Calculated properties

- ethyl mercaptan adsorbed on the clean (100) surface of nickel, coverage 1.04 per nm², intact: r²SCAN+rVV10 (remark: at best metastable, as a reacted form is lower in r2SCAN+rVV10) deformation energy of the surface 0.15 eV, deformation energy of the adsorbate 0.02 eV, interaction energy of the deformed adsorbate and surface -2.04 eV, nonlocal dispersion term of the adsorption energy -0.37 eV
- SiF4 adsorbed on α-cristobalite SiO2(101) with 4.9 F per nm², coverage 0.61 per nm², intact: r²SCAN+rVV10 deformation energy of the surface 0.00 eV, deformation energy of the adsorbate 0.00 eV, interaction energy of the deformed adsorbate and surface -0.32 eV, nonlocal dispersion term of the adsorption energy -0.17 eV, zero-point energy change on adsorption 0.01 eV, highest harmonic wavenumber of the adsorbate 1033 cm-1
- SiHMe3 adsorbed on bare Cu(100), coverage 0.99 per nm², intact: r²SCAN+rVV10 deformation energy of the surface 0.02 eV, deformation energy of the adsorbate 0.06 eV, interaction energy of the deformed adsorbate and surface -0.84 eV, nonlocal dispersion term of the adsorption energy -0.36 eV
- acetylacetone (enol) adsorbed on bare 4H-SiC(11-20), coverage 0.93 per nm², intact: r²SCAN+rVV10 (remark: at best metastable, as a reacted form is lower in r2SCAN+rVV10) deformation energy of the surface 1.63 eV, deformation energy of the adsorbate 6.44 eV, interaction energy of the deformed adsorbate and surface -11.87 eV, nonlocal dispersion term of the adsorption energy -0.62 eV
- Ti(NMe2)4 adsorbed on bare rutile TiO2(110), coverage 0.87 per nm², intact: r²SCAN+rVV10 (remark: partly dissociated, with a bond stretched by over 18%; at best metastable, as a reacted form is lower in r2SCAN+rVV10) deformation energy of the surface 1.46 eV, deformation energy of the adsorbate 2.15 eV, interaction energy of the deformed adsorbate and surface -5.05 eV, nonlocal dispersion term of the adsorption energy -0.95 eV
- benzene adsorbed on bare monoclinic HfO2(-111), coverage 0.76 per nm², intact: r²SCAN+rVV10 deformation energy of the surface 0.15 eV, deformation energy of the adsorbate 0.01 eV, interaction energy of the deformed adsorbate and surface -1.09 eV, nonlocal dispersion term of the adsorption energy -0.46 eV
- Ru(10-10) with adsorbed MoO2Cl2 and no other surface species or termination layer, coverage 1.09 per nm², intact: r²SCAN+rVV10 (remark: at best metastable, as a reacted form is lower in r2SCAN+rVV10) deformation energy of the surface 0.44 eV, deformation energy of the adsorbate 6.31 eV, interaction energy of the deformed adsorbate and surface -11.71 eV, nonlocal dispersion term of the adsorption energy -0.80 eV, zero-point energy change on adsorption -0.02 eV, highest harmonic wavenumber of the adsorbate 539 cm-1
- hexafluoroacetylacetone (enol) adsorbed on Si(111), with one Cl on each top Si atom, coverage 0.87 per nm², intact: r²SCAN+rVV10 deformation energy of the surface 0.00 eV, deformation energy of the adsorbate 0.01 eV, interaction energy of the deformed adsorbate and surface -0.43 eV, nonlocal dispersion term of the adsorption energy -0.32 eV
- ZnEt2 adsorbed on Ge(111), with one H on each top Ge atom, coverage 0.80 per nm², intact: r²SCAN+rVV10 deformation energy of the surface 0.01 eV, deformation energy of the adsorbate 0.02 eV, interaction energy of the deformed adsorbate and surface -0.45 eV, nonlocal dispersion term of the adsorption energy -0.30 eV
- CH4 on a hydroxylated MgO(111) slab, bridging OH density 13.1 nm⁻², coverage 1.09 per nm², intact: r²SCAN+rVV10 deformation energy of the surface 0.00 eV, deformation energy of the adsorbate 0.00 eV, interaction energy of the deformed adsorbate and surface -0.13 eV, nonlocal dispersion term of the adsorption energy -0.08 eV, zero-point energy change on adsorption 0.03 eV, highest harmonic wavenumber of the adsorbate 3144 cm-1
- MoO2Cl2 adsorbed on Pt(111), with a quarter layer of O in fcc hollows (2×2), coverage 0.94 per nm², intact: r²SCAN+rVV10 (remark: the program warned about an electronic state; a bond of the surface opens) deformation energy of the surface 2.46 eV, deformation energy of the adsorbate 2.63 eV, interaction energy of the deformed adsorbate and surface -7.16 eV, nonlocal dispersion term of the adsorption energy -0.69 eV, zero-point energy change on adsorption 0.03 eV, highest harmonic wavenumber of the adsorbate 1011 cm-1